ZrTi2AgN (P4/mmm) | PBEsol | density of states within about 0.4 eV of the Fermi energy 0.797 states/eV per atom
MnCr2GeTe6 (R3) | r2SCAN | density of states within about 0.4 eV of the Fermi energy 0.327 states/eV per atom | DOS spin polarization near EF 64.04 % | max. atomic spin moment ms 3.747 μ_B
GePTe3 (P21/m) | HSE06 | density of states within about 0.4 eV of the Fermi energy 0.333 states/eV per atom
PtAgF4 (Fmmm), Ir substituting for Pt, 1 in 4 | r2SCAN | density of states within about 0.4 eV of the Fermi energy 0.651 states/eV per atom | DOS spin polarization near EF -48.62 % | net spin magnetisation per cell 4.992 μ_B | max. atomic spin moment ms 1.776 μ_B
CdSn3Se4 (P4/mmm) | r2SCAN | density of states within about 0.4 eV of the Fermi energy 0.093 states/eV per atom
NbRhNi8Al2 (P4/mmm) | r²SCAN+rVV10 | density of states within about 0.4 eV of the Fermi energy 0.814 states/eV per atom
Hf2MoN3 (P-6m2), neutral nitrogen monovacancy (site 2 of 3), 48-atom cell | r2SCAN | density of states within about 0.4 eV of the Fermi energy 0.482 states/eV per atom
Sn3Te2S2 (P-1), antimony-on-tellurium substitution, 1 in 10 | HSE12s | density of states within about 0.4 eV of the Fermi energy 0.303 states/eV per atom
Sc3CoAl5 (Amm2), neutral antisite scandium on the aluminum sublattice (6-fold site), 36-atom cell | r2SCAN | density of states within about 0.4 eV of the Fermi energy 0.507 states/eV per atom
Ca2Pt3CuAs4 (C222), lead-on-arsenic substitution (site 2 of 3), 1 in 12 | PBEsol | density of states within about 0.4 eV of the Fermi energy 0.378 states/eV per atom
Y2Zr2N3 (P-1) | BEEF-vdW | density of states within about 0.4 eV of the Fermi energy 0.396 states/eV per atom
TiNi2Si6 (P-3m1), scandium-on-titanium substitution, 1 in 4 | LDA | density of states within about 0.4 eV of the Fermi energy 0.364 states/eV per atom
SnSTe (P21/m) | r²SCAN+rVV10 | density of states within about 0.4 eV of the Fermi energy 0.254 states/eV per atom
Co2HfSi2 (I4/mmm), gallium-on-silicon substitution, 1 in 10 | r2SCAN | density of states within about 0.4 eV of the Fermi energy 0.476 states/eV per atom
CaCuO2 (P4/mmm) | BEEF-vdW | density of states within about 0.4 eV of the Fermi energy 0.203 states/eV per atom
IrRh3Cu3 (P63/m), neutral iridium monovacancy, 28-atom cell | r²SCAN+D3(BJ)-ATM | density of states within about 0.4 eV of the Fermi energy 1.013 states/eV per atom